Calculated properties

Crystal  Space group  Method  Result
CoTiF6  R-3  r2SCAN+U  Ti quadrupolar coupling magnitude 1.51 MHz; frequency of the uppermost Ti NQR line 0.324 MHz; Vzz(F) 8.73 ×10²¹ V/m²; F-site field-gradient asymmetry parameter 0.12
C22H28I2N4Ni  P-1  r2SCAN+rVV10  I quadrupolar coupling magnitude 878 MHz; frequency of the uppermost I NQR line 260 MHz